DFT results

| formula | symmetry | method | remark | result |
|---|---|---|---|---|
| Cd11V(CN2)12 | C2/m | B3LYP | the magnetic order is undecided | maximum local moment m_max 2.35 μ_B; J_s 0.05 T |
| uranium dodecaboride | #225 | r2SCAN+rVV10 | - | maximum local moment m_max 0.89 μ_B; J_s 0.00 T; unsigned degree of spin polarisation at E_F 0.00 %; energy advantage of parallel spin alignment over the best alternative arrangement -15 meV per magnetic atom |
| TiAl35As18P18 | #6 | r2SCANh | the magnetic order is undecided | maximum local moment m_max 0.79 μ_B; J_s 0.01 T |
| Ag16MnGe7O24 | P1 | HSE06 | the magnetic order is undecided | maximum local moment m_max 2.37 μ_B; J_s 0.05 T |
| YVW2O8 | #13 | r2SCAN+U | - | maximum local moment m_max 1.61 μ_B; J_s 0.33 T; energy advantage of parallel spin alignment over the best alternative arrangement 6 meV per magnetic atom |
| ferrous perrhenate | #12 | r²SCAN | the magnetic order is undecided | maximum local moment m_max 3.49 μ_B; J_s 0.26 T; unsigned degree of spin polarisation at E_F 100 %; energy advantage of parallel spin alignment over the best alternative arrangement 0.0 meV per magnetic atom |
| Cs12Ir3MoF28 | Immm | r²SCAN | the magnetic order is undecided | maximum local moment m_max 0.88 μ_B; J_s 0.00 T; energy advantage of parallel spin alignment over the best alternative arrangement -3 meV per magnetic atom |
| RbGdHgSe3 | Cmcm | r²SCAN | - | maximum local moment m_max 6.99 μ_B; J_s 0.00 T; energy advantage of parallel spin alignment over the best alternative arrangement -2 meV per magnetic atom |